With r2SCAN+D3(BJ), we obtain for TiSn3TeS7 in Pm (on the lattice of ZrSn3TeS7) a mean distance to the nearest neighbour of 2.556 Å and a mean distance from the Ti site to its 6 nearest neighbours of 2.484 Å.